Computed values

## hydroxylated monoclinic ZrO2(-111), with 4.5 bridging OH per nm², reaction O-H* + Zr(NMe2)4 → O-Zr(NMe2)3* + HNMe2 (Zr(NMe2)4 = tetrakis(dimethylamido)zirconium) at a full inhibitor layer of acetylacetone (enol) (bound by Hacac + OH* → C5H7O2* + H2O; 3.0 per nm²), 1.33 nm² cell, gas at 10 Pa
transition-state theory on rev-vdW-DF2//r2SCAN+rVV10 results
remark: not checked against measurements; the inhibitors move aside, over an unknown barrier; with estimated vibrations
Arrhenius activation energy of the reaction from the adsorbed state (250 °C): 2.78 eV
log10 of the rate constant of the reaction from the adsorbed state in s⁻¹ (250 °C): -19.9
log10 of the reaction probability per collision (250 °C): -35.4

## clean copper (111) surface, reaction HfCp2Me2 → HfC11H13* + CH3* (HfCp2Me2 = bis(cyclopentadienyl)dimethylhafnium) at a full inhibitor layer of pyridine (bound by pyridine → C5H4N* + ½ H2; 4.7 per nm²), supercell area 1.48 nm², p_gas = 10 Pa
transition-state theory on rev-vdW-DF2//r2SCAN+rVV10 results
remark: not checked against measurements; a structure isn't fully relaxed; a surface atom is drawn up, over an unknown barrier; from a constrained structure, not a true saddle; the inhibitors move aside, over an unknown barrier; with estimated vibrations
Arrhenius activation energy of the reaction from the adsorbed state (250 °C): 4.91 eV
log10 of the rate constant of the reaction from the adsorbed state in s⁻¹ (250 °C): -35.3
log10 of the reaction probability per collision (250 °C): -49.0

## wurtzite CoO(0001) with 5.7 bridging OH per nm² (a model of cobalt's native oxide), reaction [C4H9O3P]H* + Ru(EtCp)2 → [C4H9O3P]Ru(EtCp)* + EtCpH (Ru(EtCp)2 = bis(ethylcyclopentadienyl)ruthenium) at a full inhibitor layer of butylphosphonic acid (bound by BuPO3H2 → PC4H10O3* + H*; 2.8 per nm²), 1.40 nm² cell, gas at 10 Pa
transition-state theory on rev-vdW-DF2//r2SCAN+rVV10 results
remark: not checked against measurements; an unconfirmed saddle; this method nearly closes the oxide's gap; with estimated vibrations
Arrhenius activation energy of the reaction from the adsorbed state (250 °C): 1.73 eV
log10 of the rate constant of the reaction from the adsorbed state in s⁻¹ (250 °C): -3.3
log10 of the reverse rate constant in s⁻¹ (250 °C): 6.7
log10 of the forward rate per site in s⁻¹, ignoring the reverse reaction (250 °C): -10.1

## clean (100)-oriented TiN surface, reaction RuCpEt(CO)2 → Ru(C5H5)(CO)2* + Et* (RuCpEt(CO)2 = dicarbonyl(cyclopentadienyl)(ethyl)ruthenium) at a full inhibitor layer of acetic acid (bound by AcOH → C2H3O2* + ½ H2; 5.6 per nm²), supercell area 1.78 nm², p_gas = 10 Pa
transition-state theory on optB88-vdW//r2SCAN+rVV10 results
remark: not checked against measurements; an unconfirmed saddle; with estimated vibrations
Arrhenius activation energy of the reaction from the adsorbed state (250 °C): 2.36 eV
log10 of the rate constant of the reaction from the adsorbed state in s⁻¹ (250 °C): -9.0
log10 of the forward rate per site in s⁻¹, ignoring the reverse reaction (250 °C): -18.2

## amorphous MoO3 with 4.1 OH per nm² (a model of molybdenum's native oxide), reaction O-H* + MoO2Cl2 → O-MoO2Cl* + HCl at a full inhibitor layer of pyridine (bound by pyridine → C5H4N* + H*; 2.0 per nm²), 1.46 nm² cell, gas at 10 Pa
transition-state theory on HSE06-D3(BJ)//r2SCAN+rVV10 results
remark: not checked against measurements; a structure isn't fully relaxed; from a constrained structure, not a true saddle; its electronic state is in doubt; one patch of a glass that a learned potential made; with estimated vibrations
Arrhenius activation energy of the reaction from the adsorbed state (400 °C): 0.71 eV
log10 of the rate constant of the reaction from the adsorbed state in s⁻¹ (400 °C): 7.4

## clean tungsten (110) surface, reaction [C7H5O2]* + MoCl5 → Cl* + [C7H5O2]MoCl4* at a full inhibitor layer of benzoic acid (bound by PhCOOH → C7H5O2* + ½ H2; 2.0 per nm²), supercell area 1.48 nm², p_gas = 10 Pa
transition-state theory on optB88-vdW//r2SCAN+rVV10 results
remark: not checked against measurements; from a constrained structure, not a true saddle; with estimated vibrations
Arrhenius activation energy of the reaction from the adsorbed state (400 °C): 0.57 eV
log10 of the rate constant of the reaction from the adsorbed state in s⁻¹ (400 °C): 8.9
log10 of the reverse rate constant in s⁻¹ (400 °C): 8.8
log10 of the forward rate per site in s⁻¹, ignoring the reverse reaction (400 °C): 4.1

## non-crystalline SiO2 with 4.1 surface OH groups per square nanometer, reaction O-H* + MoO2Cl2 → O-MoO2Cl* + HCl at a full inhibitor layer of phenol (bound by phenol + OH* → C6H5O* + H2O; 4.1 per nm²), less one molecule per cell,, supercell area 1.45 nm², p_gas = 10 Pa
transition-state theory on rev-vdW-DF2//r2SCAN+rVV10 results
remark: not checked against measurements; one patch of a glass that a learned potential made; the slab has a lower form; with estimated vibrations
Arrhenius activation energy of the reaction from the adsorbed state (400 °C): 1.42 eV
log10 of the rate constant of the reaction from the adsorbed state in s⁻¹ (400 °C): 1.0
log10 of the reverse rate constant in s⁻¹ (400 °C): 11.8
log10 of the reaction probability per collision (400 °C): -13.3

## a-Si3N4 with 4.3 NH2/nm² and 4.3 NH/nm², reaction N-H* + Ru(EtCp)2 → N-Ru(EtCp)* + EtCpH (Ru(EtCp)2 = bis(ethylcyclopentadienyl)ruthenium) at a full inhibitor layer of phenol (bound by phenol → C6H5O* + H*; 1.7 per nm²), less one molecule per cell,, supercell area 1.16 nm², p_gas = 10 Pa
transition-state theory on HSE06-D3(BJ)//r2SCAN+rVV10 results
remark: not checked against measurements; an unconfirmed saddle; its edge-sharing tetrahedra may be unusually reactive; one patch of a glass that a learned potential made; the slab has a lower form; with estimated vibrations
Arrhenius activation energy of the reaction from the adsorbed state (250 °C): 2.49 eV
log10 of the rate constant of the reaction from the adsorbed state in s⁻¹ (250 °C): -11.0
log10 of the reverse rate constant in s⁻¹ (250 °C): 9.1
log10 of the reaction probability per collision (250 °C): -19.5

## clean ruthenium (0001) surface, reaction NiCp2 → Ni(C5H5)* + C5H5* (NiCp2 = bis(cyclopentadienyl)nickel) at a full inhibitor layer of aniline (bound by aniline → C6H6N* + ½ H2; 1.9 per nm²), less one molecule per cell,, supercell area 1.57 nm², p_gas = 10 Pa
transition-state theory on optB88-vdW//r2SCAN+rVV10 results
remark: not checked against measurements; a higher saddle may lie on the way; from a constrained structure, not a true saddle; with estimated vibrations
Arrhenius activation energy of the reaction from the adsorbed state (250 °C): 0.23 eV
log10 of the rate constant of the reaction from the adsorbed state in s⁻¹ (250 °C): 11.5
log10 of the reverse rate constant in s⁻¹ (250 °C): 2.1
log10 of the reaction probability per collision (250 °C): 0.0

## clean molybdenum (110) surface, reaction MoF6 → MoF5* + F* at a full inhibitor layer of butanal (bound by butanal → C4H7O* + ½ H2; 5.9 per nm²), supercell area 1.54 nm², p_gas = 10 Pa
transition-state theory on r2SCAN+rVV10 results
remark: not checked against measurements; each molecule is taken to wait as the bound ion; from a constrained structure, not a true saddle; the adsorbed precursor is ionized, so this holds only at about one per cell; the inhibitors move aside, over an unknown barrier; the top may be a constrained point on the way into the layer; with estimated vibrations
Arrhenius activation energy of the reaction from the adsorbed state (400 °C): 1.49 eV
log10 of the prefactor of the reaction from the adsorbed state in s⁻¹ (400 °C): 12.2
log10 of the rate constant of the reaction from the adsorbed state in s⁻¹ (400 °C): 1.0
log10 of the forward rate per site in s⁻¹, ignoring the reverse reaction (400 °C): 0.9

## H-covered Si0.5Ge0.5(100)-(2×1) in which both atoms of every dimer carry one H each, reaction Si-H* + PH2(tBu) → Si-PH(tBu)* + H2 (PH2(tBu) = (tert-butyl)phosphine), supercell area 1.22 nm², p_gas = 10 Pa
transition-state theory on rev-vdW-DF2//r2SCAN+rVV10 results
remark: this method missed its lab check on sticking probabilities; one random arrangement of the alloy; with estimated vibrations
Arrhenius activation energy of the reaction from the adsorbed state (250 °C): 1.67 eV
log10 of the rate constant of the reaction from the adsorbed state in s⁻¹ (250 °C): -4.1
log10 of the reverse rate constant in s⁻¹ (250 °C): -1.0
log10 of the reaction probability per collision (250 °C): -18.0

## clean tantalum (110) surface, reaction Ru(EtCp)2 → Ru(EtCp)* + EtCp* (Ru(EtCp)2 = bis(ethylcyclopentadienyl)ruthenium), supercell area 1.23 nm², p_gas = 10 Pa
transition-state theory on optB88-vdW//r2SCAN+rVV10 results
remark: r2SCAN+rVV10 missed its lab check on sticking probabilities; a higher saddle may lie on the way; the adsorbed molecule has a nearly broken bond
Arrhenius activation energy of the reaction from the adsorbed state (250 °C): 0.62 eV
log10 of the rate constant of the reaction from the adsorbed state in s⁻¹ (250 °C): 7.9

## 2×1-reconstructed Si(100) with both atoms of each dimer terminated by one Cl apiece, reaction SnCl4 → SnCl3* + Cl* (opening one of the surface's Si-Si bonds), supercell area 1.18 nm², p_gas = 10 Pa
transition-state theory on HSE06-D3(BJ)//r2SCAN+rVV10 results
remark: r2SCAN+rVV10 missed its lab check on sticking probabilities; an approximate top, which may be no true saddle; its electronic state is in doubt; with estimated vibrations
Arrhenius activation energy of the reaction from the adsorbed state (250 °C): 2.13 eV
log10 of the rate constant of the reaction from the adsorbed state in s⁻¹ (250 °C): -7.8
log10 of the reverse rate constant in s⁻¹ (250 °C): 6.3
log10 of the forward rate per site in s⁻¹, ignoring the reverse reaction (250 °C): -16.8

## disordered RuO2 on Ru(0001) with an OH density of 3.8 nm⁻² (ruthenium native-oxide model), reaction C5H7O2* + H2O → Hacac + OH* at a full inhibitor layer of acetylacetone (enol) (bound by Hacac + OH* → C5H7O2* + H2O; 2.5 per nm²), supercell area 1.57 nm², p_gas = 10 Pa
transition-state theory on rev-vdW-DF2//r2SCAN+rVV10 results
remark: r2SCAN+rVV10 missed its lab check on layers' densities and losses; a higher saddle may lie on the way; an unconfirmed saddle; its electronic state is in doubt; one patch of a glass that a learned potential made; the saddle covers only an earlier part of the step
Arrhenius activation energy of the reaction from the adsorbed state (250 °C): 1.16 eV
log10 of the rate constant of the reaction from the adsorbed state in s⁻¹ (250 °C): 2.4
log10 of the reaction probability per collision (250 °C): -5.9

## chlorinated (-111) face of monoclinic-phase HfO2 with 2.3 singly coordinated and 6.9 bridging Cl ligands per nm², reaction Cl* + Hf(MeCp)2Me(OMe) → Me* + Hf(MeCp)2Cl(OMe) (Hf(MeCp)2Me(OMe) = methoxo(methyl)bis(methylcyclopentadienyl)hafnium), supercell area 1.31 nm², p_gas = 10 Pa
transition-state theory on rev-vdW-DF2//r2SCAN+rVV10 results
remark: this method missed its lab check on sticking probabilities; includes the strain of a crowded layer
Arrhenius activation energy of the reaction from the adsorbed state (250 °C): 1.76 eV
log10 of the rate constant of the reaction from the adsorbed state in s⁻¹ (250 °C): -6.2
log10 of the reverse rate constant in s⁻¹ (250 °C): -4.8
log10 of the reaction probability per collision (250 °C): -19.5

## clean (110)-oriented NiAl surface, reaction [C4H9S]* + MoCl5 → Cl* + [C4H9S]MoCl4 at a full inhibitor layer of butanethiol (bound by BuSH → C4H9S* + ½ H2; 6.5 per nm²), less one molecule per cell,, supercell area 0.92 nm², p_gas = 10 Pa
transition-state theory on r2SCAN+rVV10 results
remark: not checked against measurements; a lower path may exist; each molecule is taken to wait as the bound ion; from a constrained structure, not a true saddle; the adsorbed precursor is ionized, so this holds only at about one per cell; the reference layer relaxed to a lower form; the top may be a constrained point on the way into the layer; with estimated vibrations
Arrhenius activation energy of the reaction from the adsorbed state (400 °C): 1.33 eV
log10 of the prefactor of the reaction from the adsorbed state in s⁻¹ (400 °C): 12.2
log10 of the rate constant of the reaction from the adsorbed state in s⁻¹ (400 °C): 2.2

## clean a-Al2O3 surface, reaction Ru(dmbd)(CO)3 → RuC9H10O3* (in which its C bonds to the surface's O; Ru(dmbd)(CO)3 = tricarbonyl(2,3-dimethylbutadiene)ruthenium), supercell area 1.11 nm², p_gas = 10 Pa
transition-state theory on ωB97M-V//r2SCAN+rVV10 results
remark: r2SCAN+rVV10 missed its lab check on sticking probabilities; one patch of a glass that a learned potential made
Arrhenius activation energy of the reaction from the adsorbed state (250 °C): 0.38 eV
log10 of the rate constant of the reaction from the adsorbed state in s⁻¹ (250 °C): 9.3
log10 of the reverse rate constant in s⁻¹ (250 °C): 7.9
log10 of the forward rate per site in s⁻¹, ignoring the reverse reaction (250 °C): 3.8

## clean cobalt (0001) surface, reaction Co(CO)3(NO) → O* + C3CoNO3*, supercell area 0.84 nm², p_gas = 10 Pa
transition-state theory on r2SCAN+rVV10 results
remark: this method missed its lab check on sticking probabilities; with estimated vibrations
Arrhenius activation energy of the reaction from the adsorbed state (250 °C): 0.42 eV
log10 of the prefactor of the reaction from the adsorbed state in s⁻¹ (250 °C): 12.9
log10 of the rate constant of the reaction from the adsorbed state in s⁻¹ (250 °C): 8.8
log10 of the reverse rate constant in s⁻¹ (250 °C): -9.3
log10 of the reaction probability per collision (250 °C): 0.0